- austenite (iron), Pt_{Fe} defect, 1 in 27: DFT-r2SCAN density of states N(E) averaged over approximately EF ± 0.4 eV 0.865 states/eV per atom, spin polarization ratio near the Fermi energy -67.71 %, cell spin magnetic moment 74.74 μB, maximum local spin moment 2.969 μB